Within r2SCAN+D3(BJ), IrSF (P3m1, no. 156) (at 6 GPa) (remark: without LO-TO splitting) is found to have a maximum zone-center phonon frequency (no LO-TO splitting) of 488 cm^-1. Y8Si5C (I-4, no. 82) (+2.4% biaxial strain in the (001) plane, other dimensions held) was studied in r2SCAN (remark: without LO-TO splitting), where its maximum zone-center phonon frequency (no LO-TO splitting) equals 342 cm^-1.